First-principles data

r²SCAN predicts that a B(Ga)-Beᵢ pair in wurtzite GaN (space group No. 186) (charge 0, C1 but nearly Cs symmetry, local vibrational mode: the 5th highest of 13, shared by the defect's Be and B) has a share of the mode's kinetic energy (on the defect's Be) of 0.49, a share of the mode's kinetic energy (on an N 1.65 Å from the defect's Be) of 0.25, a share of the mode's kinetic energy (on the defect's B) of 0.15 and an angle of the motion from the c axis (for the defect's Be) of 11 degrees.